* IrY4Ge3 (space group Pmm2): r2SCAN meta-GGA 4p-projected electron count per Ge site in the occupied bands 3.0, occupied Ge 4p band center relative to the Fermi level -2.80 eV
* Sn8RhLa2 (space group P4/mmm): r2SCAN meta-GGA average volume per atom 25.8 Å³ per atom
* Bi4SnLa5 (space group I4/m): r²SCAN+rVV10 bare intraband plasma frequency ħω_p 2.44 eV, smallest principal Drude plasma energy ħω_p 2.23 eV, energy of the lowest plasmon mode 9.55 eV, absorptance averaged over the solar spectrum in the opaque limit 61 %, T_vis of a 10 nm film 43 %, hyperbolic bandwidth 0.00 eV
* Al9Ru2 (space group P2_1/c): r2SCAN meta-GGA ε_2 at 3 eV excluding the intraband (Drude) term 20, ε_2 at 5 eV excluding the intraband (Drude) term 11
* SnMgCaF6 (space group P312): r2SCAN meta-GGA average net Bader charge per Ca atom 1.67 e, average net Bader charge per Mg atom 1.79 e, average net Bader charge per Sn atom 1.69 e, average net Bader charge per F atom -0.86 e
* Al2GeO5 (space group Cmcm): r2SCAN meta-GGA G 108 GPa, Young's modulus E 279 GPa, Poisson's ratio (μ) 0.29, density ρ 4.35 g/cc, bulk modulus under hydrostatic loading 217 GPa, Ranganathan–Ostoja-Starzewski anisotropy index 0.45
* SrVB2O6 (space group P-1): r²SCAN+U G 50.8 GPa, Young's modulus E 133 GPa, Poisson's ratio (μ) 0.31, density ρ 3.83 g/cc, bulk modulus under hydrostatic loading 109 GPa, Ranganathan–Ostoja-Starzewski anisotropy index 3.1
* BiSn2Au (space group Cmcm): r²SCAN+rVV10 ε_2 at 0.5 eV excluding the intraband (Drude) term 95, ε_2 at 0.75 eV excluding the intraband (Drude) term 69, ε_2 at 1 eV excluding the intraband (Drude) term 51, ε_2 at 1.25 eV excluding the intraband (Drude) term 46, ε_2 at 1.5 eV excluding the intraband (Drude) term 38, ε_2 at 2 eV excluding the intraband (Drude) term 27
* BiSc2Y2Sb (space group I4mm): r²SCAN+rVV10 NN Sc–Sb separation 3.05 Å, NN Sc–Bi separation 3.11 Å, NN Y–Sb separation 3.15 Å
* CoBa3Sb2O9 (space group P-3m1): r²SCAN+U computed energy band gap 0.80 eV
* In3PdTi12 (space group P4/mmm): r2SCAN meta-GGA NN Ti–Pd separation 2.79 Å, closest Ti–Ti contact distance 2.79 Å, NN Ti–In separation 2.96 Å
* BiBa5SbO2 (space group P4/mmm): r²SCAN+rVV10 5s-projected electron count per Sb site in the occupied bands 1.8, VBM-referenced center of mass of the occupied Sb 5s partial DOS -7.82 eV, 5p-projected electron count per Sb site in the occupied bands 4.8, VBM-referenced center of mass of the occupied Sb 5p partial DOS -1.03 eV, 2p-projected electron count per O site in the occupied bands 5.3, VBM-referenced center of mass of the occupied O 2p partial DOS -2.52 eV
* SnRh5Mg2B2 (space group P4/mbm): r2SCAN meta-GGA CIELAB lightness 76, CIELAB red-green coordinate a* -1, CIELAB b* 5, colour coordinate C* (CIELAB) 6
* Rb2PmTbO4 (space group P2/m): r²SCAN shifted to the HSE06 gap (remark: 4f levels left out) direct absorption onset at α = 1 μm⁻¹ 5.01 eV, computed absorption onset relative to the band gap 0.14 eV, direct absorption onset at α = 10 μm⁻¹ 5.39 eV, direct contribution to the absorption coefficient at 589 nm 0.00 per μm, ideal PCE at 0.5 μm absorber thickness (direct transitions only) 0.0 %
* ZnYPO (space group R-3m): r²SCAN shifted to the HSE06 gap ordinary refractive index at 589 nm 2.99, refractive index at 589 nm for light polarized along c 3.00
* Rb2Pb2Ti2O7 (space group P-3m1): r2SCAN meta-GGA principal EFG component V_zz at the Rb site 1.46 ×10²¹ V/m², quadrupole asymmetry parameter for rubidium 0.00, size of the Rb NMR quadrupolar coupling C_Q 4.71 MHz, highest NQR transition frequency for Rb 2.35 MHz, principal EFG component V_zz at the Pb site -38.5 ×10²¹ V/m², quadrupole asymmetry parameter for lead 0.00